DFT-PBE run on SnZrSi₂O₈ (P3m1) finished: directional harmonic mean hole mass ⟨1/mh*⟩⁻¹ = 2.170 m_0
DFT-PBEsol run on YScGa₄N₆ (Cm), under biaxial strain of -0.8% in the (100) plane (remark: doubtful) finished: directional harmonic mean hole mass ⟨1/mh*⟩⁻¹ = 2.562 m_0
PBEsol+U run on Pb₂SnTiO₆ (R3m) finished: directional harmonic mean hole mass ⟨1/mh*⟩⁻¹ = 0.753 m_0
RPBE run on ordered Hf₀.₇₅Zr₀.₂₅O₂ (P4̄m2), under biaxial strain of +2.4% in the (001) plane (remark: doubtful) finished: directional harmonic mean hole mass ⟨1/mh*⟩⁻¹ = 1.448 m_0
DFT-PBEsol run on Cu3In2AlO6 (C2/m), +2% biaxial strain in the (001) plane (remark: doubtful) finished: directional harmonic mean hole mass ⟨1/mh*⟩⁻¹ = 2.967 m_0
DFT-PBE run on InGa₄AlP₆ (P3m1) finished: directional harmonic mean hole mass ⟨1/mh*⟩⁻¹ = 0.319 m_0
DFT (LDA) run on CdSnO₃ (C2/m), under biaxial strain of +2% in the (010) plane (remark: doubtful) finished: directional harmonic mean hole mass ⟨1/mh*⟩⁻¹ = 2.801 m_0
GFN1-xTB (tight binding) run on 21R-SiC (R3m), +1.5% axial strain in the [0001] direction finished: directional harmonic mean hole mass ⟨1/mh*⟩⁻¹ = 1.042 m_0; vs experiment: unstrained SiC (4H, P63mc): hole mass = 1 m_e (density-of-states)